DFT results

Within r2SCAN+rVV10, the reaction Si(nPr)Cl3 → SiC3H7Cl* + Cl* + Cl* (in which further bonds part too; Si(nPr)Cl3 = trichloro(propyl)silane) on pristine W(110) (1.13 nm² cell) (remark: not checked against measurements; other bonds change too) is found to have a reaction energy (from the separated reactants to the adsorbed products, with the surface annealed) of -4.01 eV.
the reaction Ru(PhEt)* → Ru* + PhEt* on Ru(0001) (PhEt: ethylbenzene) was studied in optB88-vdW//rev-vdW-DF2 (remark: this method puts whole depositions too far uphill), where its reaction energy (each species adsorbed separately) equals -0.19 eV.
Slip by 1/3[-12-10] on (10-10) in InP [P63mc] (between atomic planes 1.20 Å apart, between its closer planes) was studied in LDA on r2SCAN geometries (remark: not checked against measurements), where its unstable stacking fault energy (relaxed only along the normal) equals 1721 mJ/m².
the bond-breaking attack of two HF on the Si–Si bond of the Si model cluster SiH2(SiH3)-SiH3 in water (3 further explicit waters, etchant at 1 mol/L, its parts already together, direct path with no adduct) was studied in ωB97M-V/SMD//B3LYP-D4 (remark: this method missed its lab check), where its gas-phase electronic part of the Gibbs energy barrier at 25 °C equals 105.8 kJ/mol, its continuum solvation part of the Gibbs energy barrier at 25 °C equals -32.5 kJ/mol, its zero-point part of the Gibbs energy barrier at 25 °C equals -2.0 kJ/mol, its thermal enthalpy part of the Gibbs energy barrier at 25 °C equals 1.5 kJ/mol and its entropic (-TΔS) part of the Gibbs energy barrier at 25 °C equals 48.9 kJ/mol.
the reaction Al(CH3CH(CH3)O)I* → Al(CH3CH(CH3)O)* + I* on Al-terminated γ-TiAl(110) was studied in harmonic transition-state theory on rev-vdW-DF2 (remark: this method missed its lab check on barriers), where its log10 of the forward rate constant in s⁻¹ (200 °C) equals 5.6, its log10 of the forward rate constant in s⁻¹ (300 °C) equals 6.8, its log10 of the forward rate constant in s⁻¹ (400 °C) equals 7.7 and its log10 of the backward rate constant in s⁻¹ (300 °C, per site at unit coverages) equals 12.0.
the gas-phase dissociative electron attachment e⁻ + SiMe(OMe)3 → SiMe(OMe)2⁻ + OCH3 was studied in B2GP-PLYP-D3(BJ)//ωB97X-D3(BJ) (remark: not checked against measurements), where its thermochemical threshold energy at 0 K equals 4.21 eV.
Within r2SCAN-D4//ωB97X-D3(BJ), the unimolecular decomposition of PbBr3(g) to PbBr2(g) and Br(g) (remark: not checked against measurements) is found to have a bond dissociation energy at 0 K of 1.07 eV.
Within HSE06 on r2SCAN geometries, an O atom (bonded to 2 Ga and 1 Zn at 1.80 to 2.07 Å) in amorphous oxide with a metal composition of In:Ga:Zn = 1:1:2 (defect-free, quenched sample 2) (remark: such values missed their lab check; a learned potential made the glass) is found to have a quadrupole coupling C_Q of ¹⁷O of 4.83 MHz.
a free-standing (010) film of 6 cation layers cut from monoclinic (P21/c) Hf0.5Zr0.5O2 (Hf and Zr in alternate planes, with 2 HF taken up on each face per 27 Å² cell) was studied in r2SCAN+rVV10 (remark: not checked against measurements), where its change from the bulk in the spacing between cation layers 1 and 2 (counted from the surface, mean of both faces) equals 0.1 %, its change from the bulk in the spacing between cation layers 2 and 3 (counted from the surface, mean of both faces) equals 0.2 % and its change from the bulk in the spacing between cation layers 3 and 4 (counted from the surface, mean of both faces) equals 0.0 %.
Within r2SCAN, an O atom (bonded to 1 In, 1 Ga and 1 Zn at 1.84 to 2.13 Å) in amorphous oxide with a metal composition of In:Ga:Zn = 3:1:2 (defect-free, quenched sample 2) (remark: such values missed their lab check; a learned potential made the glass; the sign means little, as η is near 1) is found to have a quadrupole coupling C_Q of ¹⁷O of 5.10 MHz and a field-gradient asymmetry η of 0.98.
The reaction C2H3O2* + H2O → AcOH + OH* at a full inhibitor layer of acetic acid (bound by AcOH + NH2* → C2H3O2* + NH3; 4.3 per nm²) on a-Si3N4 with 4.3 NH2/nm² and 4.3 NH/nm² (1.16 nm² cell, gas at 10 Pa) was studied in transition-state theory on HSE06-D3(BJ)//r2SCAN+rVV10 (remark: r2SCAN+rVV10 missed its lab check on layers' densities and losses; its edge-sharing tetrahedra may be unusually reactive; one patch of a glass that a learned potential made; the saddle covers only part of the step; the slab has a lower form; the top comes before the co-reactant splits), where its Arrhenius activation energy of the reaction from the adsorbed state (250 °C) equals 0.97 eV, its log10 of the rate constant of the reaction from the adsorbed state in s⁻¹ (250 °C) equals 1.9, its log10 of the reverse rate constant in s⁻¹ (250 °C) equals -0.1 and its log10 of the reaction probability per collision (250 °C) equals -9.6.
Within r2SCAN+rVV10, ZrO2 in the tetragonal P42/nmc phase with 12.5% yttrium and 6.25% molybdenum substitution on the cation sublattice (stress-free, one quasi-random Zr26Y4Mo2O64 cell) is found to have an effective coordination number of O of 3.2 and a mean bond length of O of 2.126 Å.
Within RPBE//rev-vdW-DF2, CH3NC(CH3)NCH2* → CH3NC(CH3)NCH* + H* on Co/Si-terminated CoSi(100) (remark: not checked against measurements) is found to have a reaction energy (each species adsorbed separately) of 0.52 eV.
the reaction RhO(Cp)* → Rh(Cp)* + O* on Rh(111) was studied in harmonic transition-state theory on r2SCAN+rVV10//rev-vdW-DF2 (remark: the same calculation in rev-vdW-DF2 missed its lab check on barriers; the slab's lower magnetic state isn't used), where its log10 of the forward rate constant in s⁻¹ (200 °C) equals 11.6, its log10 of the forward rate constant in s⁻¹ (300 °C) equals 11.8, its log10 of the forward rate constant in s⁻¹ (400 °C) equals 12.0 and its log10 of the backward rate constant in s⁻¹ (300 °C, per site at unit coverages) equals 9.0.
Si3Ge (P-4m2) with Te on 2.08% of the Si sites (7.5×10²⁰ cm⁻³) (ordered alloy, periodic array of neutral dopants, site beside 2 Si and 2 Ge, at the undoped r2SCAN lattice, site symmetry mm2, no spin-orbit coupling) was studied in LAK on r2SCAN geometries (remark: not checked against measurements; another form is close in energy, and other methods may prefer it), where its dopant scattering potential for electrons (rms matrix element times cell volume, between states 0.57 Å⁻¹ apart and 0.21 eV from the band edge) equals 28 eV Å³.
The reaction O-Zr(C5H5)(NMe2)2* → O-Zr(C5H5)(NMeCH2)* + HNMe2 (hydrogen transfer between ligands; following O-H* + ZrCp(NMe2)3 → O-Zr(C5H5)(NMe2)2* + HNMe2; the grafted Zr is bonded to one O of the surface) on alpha-cristobalite SiO2 (101) surface, single silanol coverage 4.9 /nm² (1.63 nm² cell) was studied in r2SCAN+rVV10 (remark: not checked against measurements), where its activation barrier equals 1.49 eV and its reverse barrier (from the adsorbed products) equals 0.84 eV.